DFT results

r2SCAN+rVV10 gives Ca/Ti co-substituted wurtzite Al0.67Sc0.33N with cation-site fractions of 2.08% Ca and 2.08% Ti (stress-free, one quasi-random Al30Sc16TiCaN48 cell) (remark: this method missed its lab check) an ion-clamped dielectric constant perpendicular to c of 5.08 and an out-of-plane optical dielectric constant (parallel to c) of 5.34.
ωB97X-D3(BJ) gives gaseous HfF(OH)2 (name: fluorodihydroxohafnium) a hafnium–fluorine distance of 1.928 Å, a r(Hf-O) (center to ligand) of 1.924 Å, a fluorine–hafnium–oxygen angle of 119 deg and a θ(O–Hf–O) of 123 deg.